Pr6SiN4 [Cmcm] by r2SCAN -> bulk modulus K 98 GPa
TaBeB [P-6m2] by r2SCAN -> volume 9.9 Å^3/atom